First-principles data

Calculations on V$_2$Os$_3$ intermetallic in I4/mmm with DFT (LDA) yield a density of states within about 0.4 eV of the Fermi level of 0.866 states/eV per atom.
With r2SCAN+rVV10, we obtain for TaNbPt2Pd8 in C2/m a density of states within about 0.4 eV of the Fermi level of 0.599 states/eV per atom and an energy of mixing from NbPtPd4 and TaPtPd4 in the Cmmm structure of 0.068 meV/atom.
With DFT-r2SCAN, we obtain for the calcium platinum iron nitride Ca$_2$PtFeN in P4/mmm a density of states within about 0.4 eV of the Fermi level of 0.319 states/eV per atom, a spin polarisation near the Fermi level of -64.25 %, a highest zone-centre vibration of the computed cell of 743.9 cm⁻¹ and a largest spin moment on one atom of 2.830 μB.
With DFT (LDA), we obtain for the ruthenium aluminum germanide Ru$_2$AlGe in P4/mmm a density of states within about 0.4 eV of the Fermi level of 0.478 states/eV per atom.